Simulation summary

Formula	System	Theory	Remark	Result
dehydrated amorphous SiO₂ with 1.4 free OH groups per nm² and strained, exposed Si atoms	reaction [C6H5N]H* + MoCl5 → [C6H5N]MoCl4* + HCl at a full inhibitor layer of aniline (bound by aniline → C6H6N* + H*; 1.4 per nm²), less one molecule per cell,, 1.45 nm² cell	rev-vdW-DF2//r²SCAN+rVV10	not checked against measurements; one patch of a glass that a learned potential made; the slab has a lower form	apparent activation energy relative to the separated reactants 1.01 eV; activation barrier from the adsorbed state 1.74 eV; final-state energy with products adsorbed, relative to reactants at infinite separation -0.19 eV; ΔE, separated reactants → separated products 0.03 eV
amorphous Si3N4 with 4.3 NH2 and 4.3 NH per nm²	reaction [C5H7O2]* + MoOF4 → F* + [C5H7O2]MoOF3 at a full inhibitor layer of acetylacetone (enol) (bound by Hacac + NH2* → C5H7O2* + NH3; 3.4 per nm²), 1.16 nm² cell	optB88-vdW//r²SCAN+rVV10	not checked against measurements; its edge-sharing tetrahedra may be unusually reactive; one patch of a glass that a learned potential made; the slab has a lower form	apparent activation energy relative to the separated reactants 1.87 eV; activation barrier from the adsorbed state 3.15 eV; final-state energy with products adsorbed, relative to reactants at infinite separation -0.72 eV; ΔE, separated reactants → separated products -0.56 eV
amorphous HfO₂ with 6.7 OH/nm²	reaction O-H* + HfI4 → O-HfI3* + HI at a full inhibitor layer of (dimethylamino)trimethylsilane (bound by SiMe3(NMe2) + H* → SiC3H9* + C2H7N; 2.5 per nm²), less one molecule per cell,, 1.19 nm² cell	r²SCAN+rVV10	not checked against measurements; a higher saddle may lie on the way; a lower path may exist; one patch of a glass that a learned potential made; the top may be a constrained point on the way into the layer	apparent activation energy relative to the separated reactants -0.59 eV; change in transition-state energy on inhibition, inhibited minus uninhibited, most favourable site on each surface 1.55 eV
bare Ru(0001)	reaction RuO4 → RuO3* + O* at a full inhibitor layer of pivalic acid (bound by tBuCOOH → C5H9O2* + ½ H2; 3.8 per nm²), less one molecule per cell,, 1.57 nm² cell	r²SCAN+rVV10	not checked against measurements; an unconfirmed saddle; other bonds change too	apparent activation energy relative to the separated reactants -5.43 eV; change in transition-state energy on inhibition, inhibited minus uninhibited, most favourable site on each surface -0.17 eV
clean W(110)	reaction [C5H14NSi]* + Mo(NtBu)2(NMe2)2 → NMe2* + [C5H14NSi]Mo(NtBu)2(NMe2)* (Mo(NtBu)2(NMe2)2 = bis(tert-butylimido)bis(dimethylamido)molybdenum) at a full inhibitor layer of (dimethylamino)trimethylsilane (bound by SiMe3(NMe2) → SiC5H14N* + ½ H2; 2.0 per nm²), 1.48 nm² cell	r²SCAN+rVV10	not checked against measurements	apparent activation energy relative to the separated reactants 1.51 eV; activation barrier from the adsorbed state 2.21 eV; final-state energy with products adsorbed, relative to reactants at infinite separation 0.08 eV
bare Cu(111)	reaction MoCl5 → MoCl4* + Cl* at a full inhibitor layer of pyridine (bound by pyridine → C5H4N* + ½ H2; 4.7 per nm²), 1.48 nm² cell	optB88-vdW//r²SCAN+rVV10	not checked against measurements; from a constrained structure, not a true saddle; the inhibitors move aside, over an unknown barrier; the top may be a constrained point on the way into the layer	apparent activation energy relative to the separated reactants -0.76 eV; change in transition-state energy on inhibition, inhibited minus uninhibited, most favourable site on each surface 1.68 eV
bare Mo(110)	reaction Mo(cht)(CO)3 → Mo(cht)(CO)2* + CO* (Mo(cht)(CO)3 = tricarbonyl(cycloheptatriene)molybdenum) at a full inhibitor layer of butylphosphonic acid (bound by BuPO3H2 → PC4H10O3* + ½ H2; 5.9 per nm²), less one molecule per cell,, 1.54 nm² cell	r²SCAN+rVV10	not checked against measurements; from a constrained structure, not a true saddle; the inhibitors move aside, over an unknown barrier; the reference layer relaxed to a lower form	apparent activation energy relative to the separated reactants 7.31 eV; activation barrier from the adsorbed state 7.88 eV; change in transition-state energy on inhibition, inhibited minus uninhibited, most favourable site on each surface 12.91 eV
amorphous Al₂O₃ with 7.2 OH/nm²	reaction SiH3(nBu) → SiH2(nBu)* + H* (SiH3(nBu) = butylsilane), 1.11 nm² cell	r²SCAN+rVV10	this method missed its lab check on barriers; one patch of a glass that a learned potential made; the slab has a lower form	apparent activation energy relative to the separated reactants 0.18 eV